Calculated properties

gamma-yttrium disilicate, electrons
functional: r2SCAN+SOC
Seebeck coefficient at 600 K (doping 1e+18 per cm³): -507 μV/K
Seebeck coefficient at 600 K (doping 1e+19 per cm³): -311 μV/K
Seebeck coefficient at 600 K (doping 1e+20 per cm³): -136 μV/K
Seebeck coefficient at 600 K (doping 1e+21 per cm³): -50 μV/K

La2CN3Cl (Cmmm), holes
functional: r2SCAN+SOC
Seebeck coefficient at 900 K (doping 1e+18 per cm³): 696 μV/K
Seebeck coefficient at 900 K (doping 1e+19 per cm³): 497 μV/K
Seebeck coefficient at 900 K (doping 1e+20 per cm³): 300 μV/K
Seebeck coefficient at 900 K (doping 1e+21 per cm³): 105 μV/K

VZrAgO5 (C2/c)
functional: r²SCAN
remark: has imaginary modes
electronic permittivity: 4.55
refractive index: 2.13
birefringence: 0.109
reflectance below the gap: 0.131
electronic polarisability: 14.9 Å³ per formula unit
highest polar longitudinal frequency: 918 cm-1

Tm2O2S (thulium oxysulfide) (P-3m1)
functional: r²SCAN
rms displacement along one axis at 298 K (Tm): 0.061 Å
rms displacement along one axis at 298 K (O): 0.071 Å
rms displacement along one axis at 298 K (S): 0.071 Å